{"compound": "Mg7Se5Te2", "space_group": "R3m", "method": "DFT-r2SCAN", "average volume per atom [Å³ per atom]": 28.2}
{"compound": "ZrP2O6Cl2", "space_group": "P-3m1", "method": "rev-vdW-DF2", "theoretical minimum vertical band gap [eV]": 4.166}